First-principles data

According to DFT (PBEsol), IrPtSi2 in Pmn21 (+4.5% shear strain between [010] and [100]) has a calculated electronic band gap of 0.0 eV.
According to PET-OMat-S (machine-learned potential), RuCoGa2 in No. 123 (remark: without LO-TO splitting) has a top zone-centre optical mode of 228 cm^-1.